one Ni atom replacing one Si atom 0.6 Å under the Si-terminated (111) face of TiSi₂ in the C54 structure, indexed with a < b < c, Ni off-site after relaxation by rev-vdW-DF2 (remark: the clean surface is partly reconstructed) => height of Ni relative to the top atomic plane of the clean surface -1.68 Å, distance of Ni from the ideal lattice position 1.08 Å, d_min(Ni–Si) 2.17 Å, d_min(Ni–Ti) 2.53 Å, Bader effective charge of Ni -1.15 e, maximum host-atom displacement 0.51 Å